bare Cu(111) vs. methylated amorphous SiO₂ standing in for SiOCH, σ(Si-CH₃) = 2.8 nm⁻², σ(OH) = 1.4 nm⁻², initial uptake of bis(cyclopentadienyl)ruthenium after the inhibitor aniline (100 Pa; a full layer wherever it stays), partial pressure of the precursor: 10 Pa
functional: transition-state theory on optB88-vdW//r2SCAN+rVV10 (no better than guessing on published processes)
remark: r2SCAN+rVV10 missed its lab check on sticking probabilities; first steps on ideal surfaces, not a film's selectivity; one patch of a glass that a learned potential made; the slab may have a lower form; this approach missed its lab check on selectivity; uptake on Cu(111) is rough; uptake on SiOCH is rough
log10 of the uptake rate ratio of Cu(111) to SiOCH at 150 °C: 11.2
log10 of the uptake rate ratio of Cu(111) to SiOCH at 250 °C: 8.3
log10 of the uptake rate ratio of Cu(111) to SiOCH at 350 °C: 6.5